Task: estimate the r2SCAN+SOC result for Rb4ClBr3 (space group Pm-3m).
Answer: electron effective mass 0.40 mₑ

Task: estimate the DD-RSH-CAM result for NaC2Se2 (space group C2/m).
Answer: computed direct gap E$_{g}$,dir 2.055 eV

Task: estimate the PBEsol result for IrCuZn$_{4}$Si$_{2}$ (space group P$\bar{6}$m2).
Answer: calculated density 8.397 g/cm3, mean nearest-neighbor separation 2.464 Å, lattice parameter a 4.073 Å, unit-cell edge length c 7.893 Å and ⟨d⟩ from the Cu site to its 11 NNs 2.582 Å

Q: What does PBEsol give for PTaO$_{4}$ (space group Cm)?
A: The lowest ω$_{opt}$(Γ) (< 0 if imaginary) is -429.2 cm^-1, the ⟨ε$_{∞}$⟩ is 5.102 and the polarization-averaged long-wavelength refractive index is 2.259.